First-principles data

the reaction Al(C2H5)I2* → AlI2* + C2H5* on Al/Cu-terminated η2-CuAl(001) (axes b < c < a) was studied in harmonic transition-state theory on optB88-vdW//rev-vdW-DF2 (remark: the same calculation in rev-vdW-DF2 missed its lab check on barriers), where its log10 of the forward rate constant in s⁻¹ (200 °C) equals 6.5, its log10 of the forward rate constant in s⁻¹ (300 °C) equals 7.5, its log10 of the forward rate constant in s⁻¹ (400 °C) equals 8.2, its log10 of the backward rate constant in s⁻¹ (300 °C, per site at unit coverages) equals 8.2 and its log10 of the reaction probability per collision from the gas (300 °C) equals 0.0.
Hf(CH3)2* + H* → Hf(CH3)* + CH4* on the Si-terminated HfSi(210) surface (b < c < a) was studied in harmonic transition-state theory on rev-vdW-DF2 (remark: this method missed its lab check on barriers; the saddle is only one stage's, and another may be higher; a lower minimum lies just before the saddle; DFT didn't follow the whole path), where its log10 of the forward rate constant in s⁻¹ (200 °C, per site at unit coverages) equals 2.5, its log10 of the forward rate constant in s⁻¹ (300 °C, per site at unit coverages) equals 4.4 and its log10 of the forward rate constant in s⁻¹ (400 °C, per site at unit coverages) equals 5.7.
Within harmonic transition-state theory on RPBE//rev-vdW-DF2, the CH2CHCH2 + O → CH2CHCH + OH reaction with all species adsorbed on Ir(100) is found to have a log10 of the forward rate constant in s⁻¹ (200 °C, per site at unit coverages) of 3.7, a log10 of the forward rate constant in s⁻¹ (300 °C, per site at unit coverages) of 5.3, a log10 of the forward rate constant in s⁻¹ (400 °C, per site at unit coverages) of 6.4 and a log10 of the backward rate constant in s⁻¹ (300 °C, per site at unit coverages) of 2.8.
the reaction HfCp2(NH)* → HfCp(NH)* + (Cp)* on Hf/N-terminated HfN(100) was studied in harmonic transition-state theory on r²SCAN+rVV10//rev-vdW-DF2 (remark: the same calculation in rev-vdW-DF2 missed its lab check on barriers; an adsorbate's ring lies on the surface, and has nearly left its metal), where its log10 of the forward rate constant in s⁻¹ (200 °C) equals 10.2, its log10 of the forward rate constant in s⁻¹ (300 °C) equals 10.7 and its log10 of the forward rate constant in s⁻¹ (400 °C) equals 11.1.
AlI3* → AlI2* + I* on the Al-terminated Al3Ta(110) surface with 8.6 CH3O/nm² preadsorbed (1.4 nm² cell) was studied in harmonic transition-state theory on optB88-vdW//rev-vdW-DF2 (remark: the same calculation in rev-vdW-DF2 missed its lab check on clean surfaces' barriers; an adsorbed state may be short-lived; the layer has a lower arrangement that the search missed; the surface itself rearranges; only an estimate, as no saddle converged; may be too fast, as any rise to the separated fragments isn't counted), where its log10 of the forward rate constant in s⁻¹ (200 °C) equals 5.9, its log10 of the forward rate constant in s⁻¹ (300 °C) equals 7.1 and its log10 of the forward rate constant in s⁻¹ (400 °C) equals 7.9.
the reaction Si3H8* → SiH3SiH2* + SiH3* on Ni/Si-terminated NiSi(111) precovered with 1.9 Me-amd per nm² (1.54 nm² cell, Me-amd: N,N'-dimethylacetamidinate) was studied in harmonic transition-state theory on rev-vdW-DF2 (remark: this method missed its lab check on clean surfaces' barriers; the layer rearranges into a higher form than its reference, and a lower one may exist; an adsorbed state may be short-lived; it may split as it lands; the search may have missed a lower arrangement of the layer; the barrier may be far too high, as the top wasn't joined to the reactant; no saddle, as the path falls straight to the products), where its log10 of the forward rate constant in s⁻¹ (200 °C) equals 6.6, its log10 of the forward rate constant in s⁻¹ (300 °C) equals 7.4 and its log10 of the forward rate constant in s⁻¹ (400 °C) equals 8.1.
Within harmonic transition-state theory on RPBE//rev-vdW-DF2, the reaction Pt(cod)* → Pt* + cod* on Pt(111) (cod: 1,5-cyclooctadiene) (remark: a much lower path may exist; DFT didn't follow the whole path) is found to have a log10 of the forward rate constant in s⁻¹ (200 °C) of -19.1, a log10 of the forward rate constant in s⁻¹ (300 °C) of -13.7, a log10 of the forward rate constant in s⁻¹ (400 °C) of -10.0 and a log10 of the backward rate constant in s⁻¹ (300 °C, per site at unit coverages) of 3.5.
Within harmonic transition-state theory on optB88-vdW//rev-vdW-DF2, the reaction Ti(N(CH3)2)2Cl2* → Ti(N(CH3)2)Cl2* + N(CH3)2* on Al-terminated γ-TiAl(110) precovered with 3.7 N(CH3)2 per nm² (1.37 nm² cell) (remark: the same calculation in rev-vdW-DF2 missed its lab check on clean surfaces' barriers; the layer rearranges into a higher form than its reference, and a lower one may exist; may be too fast, as any rise to the separated fragments isn't counted) is found to have a log10 of the forward rate constant in s⁻¹ (200 °C) of -20.6, a log10 of the forward rate constant in s⁻¹ (300 °C) of -15.7, a log10 of the forward rate constant in s⁻¹ (400 °C) of -12.3 and a log10 of the reaction probability per collision from the gas (300 °C, if the layer doesn't block it) of -26.6.
Within harmonic transition-state theory on RPBE//rev-vdW-DF2, the reaction Rh(cod)(Cp)* + O* → Rh(cyclo[CCHCHCHCH])(cod)* + OH* on Rh(100) (cod: 1,5-cyclooctadiene) is found to have a log10 of the forward rate constant in s⁻¹ (200 °C, per site at unit coverages) of 3.9, a log10 of the forward rate constant in s⁻¹ (300 °C, per site at unit coverages) of 5.3 and a log10 of the forward rate constant in s⁻¹ (400 °C, per site at unit coverages) of 6.4.
SiCl4* dissociation to SiCl3* and Cl* on the Co/Si-terminated CoSi(100) surface at a preadsorbed PF3 coverage of 3.4 nm⁻² (1.17 nm² cell) was studied in harmonic transition-state theory on optB88-vdW//rev-vdW-DF2 (remark: the same calculation in rev-vdW-DF2 missed its lab check on clean surfaces' barriers; DFT didn't follow the whole path; may be too fast, as any rise to the separated fragments isn't counted), where its log10 of the forward rate constant in s⁻¹ (200 °C) equals 6.4, its log10 of the forward rate constant in s⁻¹ (300 °C) equals 7.4 and its log10 of the forward rate constant in s⁻¹ (400 °C) equals 8.0.
Within harmonic transition-state theory on optB88-vdW//rev-vdW-DF2, the reaction between adsorbed Al(CH3CH(CH2)CH3)3 and adsorbed NiCl2 yielding Al(CH3CH(CH2)CH3)3Cl and NiCl adsorbates on aluminum-terminated Ni2Al3(10-11) (remark: the same calculation in rev-vdW-DF2 missed its lab check on barriers; the barrier may be far too high, as the path may not begin at the reactant's lowest pose; only an estimate, as no saddle converged) is found to have a log10 of the forward rate constant in s⁻¹ (200 °C, per site at unit coverages) of 6.8, a log10 of the forward rate constant in s⁻¹ (300 °C, per site at unit coverages) of 7.7, a log10 of the forward rate constant in s⁻¹ (400 °C, per site at unit coverages) of 8.4 and a log10 of the backward rate constant in s⁻¹ (300 °C, per site at unit coverages) of 6.8.
C2H5* → CH3CH* + H* on Al/Ru-terminated RuAl(110) was studied in harmonic transition-state theory on optB88-vdW//rev-vdW-DF2 (remark: the same calculation in rev-vdW-DF2 missed its lab check on barriers), where its log10 of the forward rate constant in s⁻¹ (200 °C) equals 11.4, its log10 of the forward rate constant in s⁻¹ (300 °C) equals 11.7, its log10 of the forward rate constant in s⁻¹ (400 °C) equals 11.9 and its log10 of the backward rate constant in s⁻¹ (300 °C, per site at unit coverages) equals 8.5.
Within harmonic transition-state theory on optB88-vdW//rev-vdW-DF2, the reaction Zr(cyclo[CCHCHCHCH])Cl3* → ZrCl3* + cyclo[CCHCHCHCH]* on Al-terminated D023-ZrAl3(110) (remark: the same calculation in rev-vdW-DF2 missed its lab check on barriers) is found to have a log10 of the forward rate constant in s⁻¹ (200 °C) of 0.0, a log10 of the forward rate constant in s⁻¹ (300 °C) of 2.6, a log10 of the forward rate constant in s⁻¹ (400 °C) of 4.4 and a log10 of the backward rate constant in s⁻¹ (300 °C, per site at unit coverages) of 9.3.
the reaction Ni(EtCp)2* + H* → Ni(EtCp)* + EtCpH* on Ni(111) (EtCpH: 1-ethylcyclopentadiene) was studied in harmonic transition-state theory on optB88-vdW//rev-vdW-DF2 (remark: the same calculation in rev-vdW-DF2 missed its lab check on barriers; the path may rise further; only an estimate, as no saddle converged), where its log10 of the forward rate constant in s⁻¹ (200 °C, per site at unit coverages) equals 8.9, its log10 of the forward rate constant in s⁻¹ (300 °C, per site at unit coverages) equals 9.6, its log10 of the forward rate constant in s⁻¹ (400 °C, per site at unit coverages) equals 10.1 and its log10 of the backward rate constant in s⁻¹ (300 °C, per site at unit coverages) equals 0.6.
Within harmonic transition-state theory on r²SCAN+rVV10//rev-vdW-DF2, the reaction AlCpCl* → AlCl* + (Cp)* on Al-terminated NiAl(100) (remark: the same calculation in rev-vdW-DF2 missed its lab check on barriers; an adsorbate's ring lies on the surface, and has nearly left its metal) is found to have a log10 of the forward rate constant in s⁻¹ (200 °C) of 0.8, a log10 of the forward rate constant in s⁻¹ (300 °C) of 3.1 and a log10 of the forward rate constant in s⁻¹ (400 °C) of 4.7.
Within harmonic transition-state theory on r²SCAN+rVV10//rev-vdW-DF2, Ti(CH3)Cl3* + SiH3* → Ti(CH3)Cl2* + SiH3Cl* on the Si/Ti-terminated C54-TiSi2(131) surface, Miller indices referred to axes a < b < c (remark: the same calculation in rev-vdW-DF2 missed its lab check on barriers; the barrier may be too low, as DFT didn't follow the whole path) is found to have a log10 of the forward rate constant in s⁻¹ (200 °C, per site at unit coverages) of -4.1, a log10 of the forward rate constant in s⁻¹ (300 °C, per site at unit coverages) of -1.1, a log10 of the forward rate constant in s⁻¹ (400 °C, per site at unit coverages) of 1.1 and a log10 of the backward rate constant in s⁻¹ (300 °C, per site at unit coverages) of -0.4.
the elementary reaction MoO2Br2(ads) + SiI3(ads) → MoO2Br(ads) + SiBrI3(ads) on Si-terminated hex-MoSi2(10-11) was studied in harmonic transition-state theory on r²SCAN+rVV10//rev-vdW-DF2 (remark: the same calculation in rev-vdW-DF2 missed its lab check on barriers; the surface itself rearranges; an adsorbate has partly split; close to its periodic image, so may depend on the cell's size; further bonds break past the saddle), where its log10 of the forward rate constant in s⁻¹ (200 °C, per site at unit coverages) equals -2.6, its log10 of the forward rate constant in s⁻¹ (300 °C, per site at unit coverages) equals 0.0 and its log10 of the forward rate constant in s⁻¹ (400 °C, per site at unit coverages) equals 1.8.
Within harmonic transition-state theory on optB88-vdW//rev-vdW-DF2, the reaction MoF6* → MoF5* + F* on Mo(321) precovered with 10.8 NH per nm² (1.11 nm² cell) (remark: the same calculation in rev-vdW-DF2 missed its lab check on clean surfaces' barriers; the layer rearranges into a higher form than its reference, and a lower one may exist; may be too fast, as any rise to the separated fragments isn't counted; further bonds break past the saddle) is found to have a log10 of the forward rate constant in s⁻¹ (200 °C) of -2.2, a log10 of the forward rate constant in s⁻¹ (300 °C) of 0.1, a log10 of the forward rate constant in s⁻¹ (400 °C) of 1.7 and a log10 of the reaction probability per collision from the gas (300 °C, if the layer doesn't block it) of 0.0.
the reaction Cu(acac)2* → Cu(CH3C(O)CHC(CH2)O)(acac)* + H* on Al-terminated θ-CuAl2(001) precovered with 2.7 C2H5 per nm² (1.83 nm² cell, acac: acetylacetonate) was studied in harmonic transition-state theory on r²SCAN+rVV10//rev-vdW-DF2 (remark: the same calculation in rev-vdW-DF2 missed its lab check on clean surfaces' barriers; the surface itself rearranges; it may split as it lands; may be too fast, as any rise to the separated fragments isn't counted), where its log10 of the forward rate constant in s⁻¹ (200 °C) equals 4.6 and its log10 of the forward rate constant in s⁻¹ (300 °C) equals 6.1.
SiHCl3* → SiHCl2* + Cl* on the Si-terminated NiSi2(111) surface with 7.8 CO/nm² preadsorbed (1.15 nm² cell) was studied in harmonic transition-state theory on rev-vdW-DF2 (remark: this method missed its lab check on clean surfaces' barriers; the surface itself rearranges; the layer rearranges into a lower form than its reference; the layer has a lower arrangement that the search missed; counts from the reactant's rearranged layer; the top may be too high, as its layer is in a higher form than the reactant's; the layer is metastable; the barrier may be too low, as DFT didn't follow the whole path), where its log10 of the forward rate constant in s⁻¹ (200 °C) equals -9.7, its log10 of the forward rate constant in s⁻¹ (300 °C) equals -5.7 and its log10 of the forward rate constant in s⁻¹ (400 °C) equals -2.9.
Within harmonic transition-state theory on r²SCAN+rVV10//rev-vdW-DF2, the reaction Al(CH3)2Cl* → Al(CH3)Cl* + CH3* on the Al/Sc termination of Al3Sc(111) precovered by CH3 at 8.6 per nm² (1.16 nm² cell) (remark: the same calculation in rev-vdW-DF2 missed its lab check on clean surfaces' barriers; may be too fast, as any rise to the separated fragments isn't counted) is found to have a log10 of the forward rate constant in s⁻¹ (200 °C) of -12.3, a log10 of the forward rate constant in s⁻¹ (300 °C) of -8.2, a log10 of the forward rate constant in s⁻¹ (400 °C) of -5.3 and a log10 of the reaction probability per collision from the gas (300 °C, if the layer doesn't block it) of -19.9.
the reaction Ru(C6H6)(chd)* → Ru(C6H6)* + chd* on Ru(10-15) precovered with 5.9 O per nm² (1.69 nm² cell, chd: 1,3-cyclohexadiene) was studied in harmonic transition-state theory on rev-vdW-DF2 (remark: this method missed its lab check on clean surfaces' barriers; the layer rearranges into a higher form than its reference, and a lower one may exist; an adsorbate's ring lies on the surface, and has nearly left its metal; the barrier may be far too high, as the path may not begin at the reactant's lowest pose; the search may have missed a lower arrangement of the layer; no saddle was found on the path; may be too fast, as any rise to the separated fragments isn't counted), where its log10 of the forward rate constant in s⁻¹ (200 °C) equals 6.2, its log10 of the forward rate constant in s⁻¹ (300 °C) equals 7.9 and its log10 of the forward rate constant in s⁻¹ (400 °C) equals 9.0.
the reaction Co(acac)3* → Co(CH3C(O)CHC(CH2)O)(acac)2* + H* on Si-terminated CoSi2(111) precovered with 4.0 CH3 per nm² (1.49 nm² cell, acac: acetylacetonate) was studied in harmonic transition-state theory on r²SCAN+rVV10//rev-vdW-DF2 (remark: the same calculation in rev-vdW-DF2 missed its lab check on clean surfaces' barriers; may be too fast, as any rise to the separated fragments isn't counted), where its log10 of the forward rate constant in s⁻¹ (200 °C) equals 3.2, its log10 of the forward rate constant in s⁻¹ (300 °C) equals 4.8, its log10 of the forward rate constant in s⁻¹ (400 °C) equals 5.9 and its log10 of the reaction probability per collision from the gas (300 °C, if the layer doesn't block it) equals -7.6.
the reaction SiCl2I* → SiClI* + Cl* on Si/Ti-terminated Ti5Si3(0001) was studied in harmonic transition-state theory on rev-vdW-DF2 (remark: this method missed its lab check on barriers; the program warned about an electronic state; the barrier may be too low, as DFT didn't follow the whole path), where its log10 of the forward rate constant in s⁻¹ (200 °C) equals 6.8, its log10 of the forward rate constant in s⁻¹ (300 °C) equals 7.8, its log10 of the forward rate constant in s⁻¹ (400 °C) equals 8.6 and its log10 of the backward rate constant in s⁻¹ (300 °C, per site at unit coverages) equals -5.0.